formula  symmetry  system  theory  result
ZrTeS4  P2/m  [100]–[010] shear strain: +5.4%  r²SCAN+D3(BJ)  strain energy 2.027 meV/atom; shear stress σs 0.500 GPa
Zn4SeSPo2  I-4  +2% uniaxial strain along [110]  r2SCAN meta-GGA  lowest zone-center optical phonon frequency (negative if imaginary) 52.95 1/cm
Zn3Pb2S2Te3  R3m  -  HSE06 hybrid DFT  volume 31.2 Å3/atom
Sc4Ge2Br3Cl  Cm  -  r²SCAN+D3(BJ)  formation energy from the elements -1.69 eV/atom